Calculated properties

We ran HSE06@PBE on neutral indium on the aluminum site in InGaAl2N4 (P-42m) (supercell of 32 atoms) and found that its calculated maximum gap around the Fermi energy is 2.705 eV and its calculated gap between the highest occupied and lowest unoccupied levels is 2.705 eV.